Computed values

According to PBE0, monoclinic In₇P₄As₃ (space group Cm, No. 8) has a theoretical direct band gap of 1.617 eV.